We ran HSE06 on As2 Ta1 W1 (Pmn2₁) and found that its density of states within about 0.4 eV of the Fermi level is 0.297 states/eV per atom. When Mg3Zn4O7 (C2/m) is calculated with r2SCAN, the lattice constant a is 13.06 Å, the lattice constant b is 3.004 Å and the lattice constant c is 7.338 Å.